## Cs2TcI5Cl (space group I4mm)
r2SCAN+rVV10 results
magnetic moment: 0.00 μB per atom

## intermetallic V6Mo5Fe (space group Immm)
r2SCAN results
magnetic moment: 0.04 μB per atom

## NiMn(SeO4)2 (space group P-3m1)
r2SCAN+U results
magnetic moment: 0.00 μB per atom

## intermetallic V4MnNi15 (space group P4/mmm)
r2SCAN results
magnetic moment: 0.37 μB per atom

## intermetallic Ca3YNi8 (space group R3m)
r2SCAN results
magnetic moment: 0.11 μB per atom

## BaFeP2O7 (space group P21/c)
r2SCAN+U results
magnetic moment: 0.00 μB per atom

## KMnF4·H2O (space group C2/c)
r2SCAN+U results
magnetic moment: 0.00 μB per atom

## CrRh2Pt3 (space group Fddd)
r2SCAN results
magnetic moment: 0.00 μB per atom